DFT results

At the MS2 level, Pb4SO7 [R3] (remark: doubtful: it includes the strain energy of another functional's geometry) shows an alloy formation enthalpy from the Pa-3 parent compounds PbO2 and PbS2 of 128.4 meV atom⁻¹.